glassy InGaZnO$_{4}$, O atom (bonded to 2 In, 1 Ga and 1 Zn; 2.92 Å from the defect) at interstitial H (charge -1; as a hydroxyl; nearest metals Zn at 2.4 Å, Zn at 2.5 Å, In at 2.6 Å, Zn at 3.0 Å and Ga at 3.4 Å)
functional: DFT-r2SCAN
remark: not checked against measurements; a learned potential made the glass; metals trap two of the electrons, and in HSE06 such forms are almost never as stable as charge +1; without the cell's charged background, about 0.2 eV higher per unit of positive charge; with the core hole its sign may differ
initial-state O 1s binding-energy shift (relative to its element's mean in the defect-free film): 0.24 eV
initial-state O 1s binding-energy shift (relative to the same atom without the defect): -0.07 eV